zinc-blende BeTe / GGA-PBE / volume: 23 Å³/atom